Simulation summary

Compound	Symmetry	Method	Crystal density [g cm⁻³]	Energy above the convex hull of competing phases [meV per atom]	Crystal binding energy relative to isolated atoms [eV per atom]	experiment
Al4SiC4	P63mc, #186	DFT (r2SCAN)	3.04	51	5.69	density 3.03 g/cm³ (hexagonal)